At the transition-state theory on r2SCAN+rVV10 level, the reaction C3H9OSi* + H2O → C3H10OSi + OH* at a full inhibitor layer of (diethylamino)trimethylsilane (bound by SiMe3(NEt2) + H* → SiC3H9* + C4H11N; 2.5 per nm²) on OH-terminated amorphous HfO$_{2}$ (6.7 OH nm⁻²) (cell footprint 1.19 nm², gas pressure set to 10 Pa) (remark: this method missed its lab check on layers' densities and losses; one patch of a glass that a learned potential made) shows a Arrhenius activation energy of the reaction from the adsorbed state (250 °C) of 0.72 eV, a log10 of the prefactor of the reaction from the adsorbed state in s⁻¹ (250 °C) of 12.0, a log10 of the rate constant of the reaction from the adsorbed state in s⁻¹ (250 °C) of 5.1, a log10 of the reverse rate constant in s⁻¹ (250 °C) of 12.6 and a log10 of the reaction probability per collision (250 °C) of -4.0.